{"formula": "hydroxylated m-HfO₂(-111) with terminal and bridging OH coverages of 2.3 and 2.3 nm⁻²", "case": "O atom (bonded to Ru; one of 2 alike) of intact adsorbed RuO4, adsorption density 0.76 nm⁻²", "xc": "HSE06 ΔSCF on r2SCAN+rVV10 geometries", "remark": "its lab check passed, but had no case like this; less sure, as electrons probably drifted into a level that the hole pulls down", "O 1s XPS binding energy referred to the vacuum level of the surface before adsorption and calibrated to a single measured peak [eV]": 536.41, "oxygen 1s core-electron binding energy shift (ΔCEBE) from the same level in the substrate [eV]": 1.21}
{"formula": "amorphous SiO₂ surface with OH at an areal density of 4.1 nm⁻²", "case": "surface O atom (bonded to Si, and to Zr of the adsorbate; accepting an H bond from O; 0.6 Å below the adsorbate-free surface's top heavy atom; one of 2 alike) beside the adsorbed product of the step O-H* + O-Zr(C5H5)(NMe2)2* → (O)2Zr(C5H5)(NMe2)* + HNMe2 (earlier: ZrCp(NMe2)3 binds at O-H and loses NMe2 as HNMe2), adsorption density 0.69 nm⁻²", "xc": "r2SCAN ΔSCF on r2SCAN+rVV10 geometries", "remark": "its lab check passed, but had no case like this; one small patch, and a learned potential made the glass; the surface is metastable, as it has a lower form; the product may have lower forms", "O 1s XPS binding energy referred to the vacuum level of the surface before adsorption and calibrated to a single measured peak [eV]": 536.99, "oxygen 1s core-electron binding energy shift (ΔCEBE) from the same level in the substrate [eV]": -1.22, "initial-state part of BE(O 1s) − BE(substrate O 1s) [eV]": -0.55, "O 1s final-state shift vs. the substrate line [eV]": -0.67}
{"formula": "hydroxylated α-Al2O3(0001), with 15.3 bridging OH per nm²", "case": "O atom (in H2HfO2; bonded to H and Hf; one of 2 alike) of the adsorbed product of the step O-H* + O-Hf(OH)3* → (O)2Hf(OH)2* + H2O (earlier: HfCl4 binds at O-H and loses Cl as HCl, then H2O replaces the grafted group's Cl with OH, releasing HCl (three times)), coverage 0.73 per nm²", "xc": "PBEsol ΔSCF on r2SCAN+rVV10 geometries", "remark": "its lab check passed, but had no case like this; the product may have lower forms", "O 1s XPS binding energy referred to the vacuum level of the surface before adsorption and calibrated to a single measured peak [eV]": 535.41, "oxygen 1s core-electron binding energy shift (ΔCEBE) from the same level in the substrate [eV]": 1.07}